Simulation summary

Task: estimate the DFT-PBEsol result for Ni2CuIn2 (P3m1).
Answer: E_f -0.1 eV/atom

Q: What does DFT-r2SCAN give for ordered RuSi0.75Ge0.25 (R3) (-2.4% [1-100] uniaxial strain)?
A: The cell volume per atom is 13 Å^3/atom.

Q: What does DFT-PBEsol give for cadmium diarsenide (CdAs2) (I4122) (ε_biax = -1% in the (110) plane)?
A: The median energy of optical transitions is 2.839 eV, the total energy per atom referenced to zero strain is 1.847 meV atom⁻¹ and the mean in-plane stress σ∥ (positive = tensile) is -1.088 GPa.

Q: What does DFT-r2SCAN give for ordered NaSi0.75Ge0.25 (Pmm2)?
A: The cell volume per atom is 24 Å^3/atom.

Q: What does AM05 give for Y5Ti3N8 (R-3m) (uniaxially strained by +1.6% along [1-100], zero transverse strain)?
A: The density of states within about 0.4 eV of the Fermi energy is 0.292 states/eV per atom.

Q: What does DFT-HSE06 give for In2Al3AsP4 (R3m) (ε_biax = +1.6% in the (0001) plane)?
A: The a-axis lattice constant is 4.077 Å, the length of lattice vector c is 48.98 Å, the calculated density is 3.599 g/cm3, the average nearest-neighbor distance ⟨dNN⟩ is 2.434 Å, the min. In–1NN distance is 2.523 Å and the maximum first-shell bond length around indium is 2.569 Å.

Task: estimate the LDA (VWN)+U result for Rb2CuCrCl6 (P-3m1) (parallel spin configuration).
Answer: largest single-site spin moment (m_max) 2.893 μB

Task: estimate the DFT-r2SCAN result for Pb5Se6 (C2/m) (lattice parameters set to Sn5Se6 values).
Answer: average nearest-neighbor distance ⟨dNN⟩ 2.925 Å and mean distance between the lead site and the 6 closest atoms 2.950 Å